DFT results

BaNi2In [#51] by r²SCAN → average net Bader charge per Ba atom 1.11 e, average net Bader charge per Ni atom -0.36 e, average net Bader charge per In atom -0.38 e
La2Pd6As3 [#189] by r²SCAN → average net Bader charge per La atom 1.64 e, average net Bader charge per Pd atom -0.35 e, average net Bader charge per As atom -0.40 e
MgPd6Ag3 [#11] by r²SCAN → average net Bader charge per Mg atom 1.60 e, average net Bader charge per Pd atom -0.33 e, average net Bader charge per Ag atom 0.13 e
BaPt [#63] by r²SCAN → average net Bader charge per Ba atom 1.24 e, average net Bader charge per Pt atom -1.24 e
BaNi5Ge3 [#63] by r²SCAN → average net Bader charge per Ba atom 1.24 e, average net Bader charge per Ni atom -0.16 e, average net Bader charge per Ge atom -0.15 e
rock-salt TlBr [Fm-3m] by r²SCAN+rVV10 → average net Bader charge per Tl atom 0.67 e, average net Bader charge per Br atom -0.67 e
Zr2NiGa8 [#123] by r²SCAN → average net Bader charge per Zr atom 1.33 e, average net Bader charge per Ni atom -0.56 e, average net Bader charge per Ga atom -0.26 e
Ca3Fe2Sn7 [#65] by r²SCAN → average net Bader charge per Ca atom 1.39 e, average net Bader charge per Fe atom -0.17 e, average net Bader charge per Sn atom -0.55 e
Y2Ni4SbAs3 [#115] by r²SCAN → average net Bader charge per Y atom 1.75 e, average net Bader charge per Ni atom -0.30 e, average net Bader charge per Sb atom -0.06 e, average net Bader charge per As atom -0.74 e
Pb4LuSb3O13 [R3m] by r²SCAN → average net Bader charge per Pb atom 1.39 e, average net Bader charge per Lu atom 2.24 e, average net Bader charge per Sb atom 3.09 e, average net Bader charge per O atom -1.31 e
MnNiAs [Pnma] by r²SCAN → average net Bader charge per Mn atom 0.92 e, average net Bader charge per Ni atom -0.09 e, average net Bader charge per As atom -0.83 e
(H3O)SO3Cl [Pnma] by r²SCAN+rVV10 → average net Bader charge per H atom 0.69 e, average net Bader charge per S atom 3.59 e, average net Bader charge per Cl atom -0.28 e, average net Bader charge per O atom -1.34 e
Y3Pd3Al8 [C2/m] by r²SCAN → average net Bader charge per Y atom 1.59 e, average net Bader charge per Pd atom -2.79 e, average net Bader charge per Al atom 0.45 e
Y2MnCo3Ge4 [P-4m2] by r²SCAN → average net Bader charge per Y atom 1.73 e, average net Bader charge per Mn atom 0.46 e, average net Bader charge per Co atom -0.46 e, average net Bader charge per Ge atom -0.63 e
Sr2CoReO6 [#148] by r²SCAN+U → average net Bader charge per Sr atom 1.64 e, average net Bader charge per Co atom 1.44 e, average net Bader charge per Re atom 2.81 e, average net Bader charge per O atom -1.26 e
SrAg6Al6 [#71] by r²SCAN → average net Bader charge per Sr atom 1.32 e, average net Bader charge per Ag atom -0.79 e, average net Bader charge per Al atom 0.57 e